Calculated properties

Ga2Sr (P6/mmm) | r2SCAN+rVV10 | volumetric mass density 4.97 g/cm^3 | E_coh per atom 3.27 eV per atom | DOS at the Fermi level 0.387 per eV per atom
ordered CdSe0.5S0.5 (P-4m2) | r2SCAN | volumetric mass density 5.15 g/cm^3 | energy above the lowest-energy combination of other phases 7 meV/atom | E_coh per atom 2.69 eV per atom
Sc5Si3 (P63/mcm) | revTPSS | volumetric mass density 3.32 g/cm^3 | DOS at the Fermi level 0.65 per eV per atom; vs experiment: density = 3.299 g/cm³ (X-ray)
Tl3CO3F (P63/m) | r2SCAN+rVV10 | volumetric mass density 8.17 g/cm^3 | energy above the lowest-energy combination of other phases 3 meV/atom | E_coh per atom 4.43 eV per atom